Simulation summary

gas-phase reaction Ga(CH₃)₂(NH₂) + NH₃ → Ga(CH₃)(NH₂)₂ + CH₄; transition-state theory with Eckart tunneling on ωB97M-V//ωB97X-D3(BJ) (remark: this method missed its lab check on rates); decadic logarithm of the fraction of reactive collisions in the infinite-pressure limit at 100 °C: -16.6; decadic logarithm of the fraction of reactive collisions in the infinite-pressure limit at 200 °C: -14.1; decadic logarithm of the fraction of reactive collisions in the infinite-pressure limit at 300 °C: -12.4; decadic logarithm of the fraction of reactive collisions in the infinite-pressure limit at 400 °C: -11.1
gas-phase reaction Hf(MeCp)2(CH3)2 + cyclo[OSiH2OSiH2OSiH2] → Hf(OSiH2OSiH2OSiH2(cyclo[C(CH3)CHCHCHCH]))(MeCp)(CH3)2, second reactant: a molecular model of a siloxane ring of three Si; surface modeled: silica; transition-state theory with Eckart tunneling on ωB97M-V//ωB97X-D3(BJ) (remark: not checked against measurements; another of the model's groups binds in the highest saddle, which may lie too low); decadic logarithm of the fraction of reactive collisions in the infinite-pressure limit at 100 °C: -32.6; decadic logarithm of the fraction of reactive collisions in the infinite-pressure limit at 200 °C: -27.1; decadic logarithm of the fraction of reactive collisions in the infinite-pressure limit at 300 °C: -23.5; decadic logarithm of the fraction of reactive collisions in the infinite-pressure limit at 400 °C: -21.0
gas-phase abstraction Rh(MeCp)(chd) + CH3 → Rh(cyclo[CH2CHCHCHCHCH])(MeCp) + CH4, chd: 1,3-cyclohexadiene; transition-state theory with Eckart tunneling on ωB97M-V//ωB97X-D3(BJ) (remark: not checked against measurements); decadic logarithm of the fraction of reactive collisions in the infinite-pressure limit at 100 °C: -8.0; decadic logarithm of the fraction of reactive collisions in the infinite-pressure limit at 200 °C: -7.3; decadic logarithm of the fraction of reactive collisions in the infinite-pressure limit at 300 °C: -6.8; decadic logarithm of the fraction of reactive collisions in the infinite-pressure limit at 400 °C: -6.4
Mo(CH₂CHCH₂)₄ + SiH₂Cl₂ → Mo(CH₂CHCH₂)₃Cl + SiH₂ClCH₂CHCH₂ (gas-phase ligand exchange); transition-state theory with Eckart tunneling on ωB97M-V//ωB97X-D3(BJ) (remark: not checked against measurements; part of the path wasn't followed, so the barrier may be higher); decadic logarithm of the fraction of reactive collisions in the infinite-pressure limit at 100 °C: -21.0; decadic logarithm of the fraction of reactive collisions in the infinite-pressure limit at 200 °C: -17.7; decadic logarithm of the fraction of reactive collisions in the infinite-pressure limit at 300 °C: -15.5; decadic logarithm of the fraction of reactive collisions in the infinite-pressure limit at 400 °C: -13.9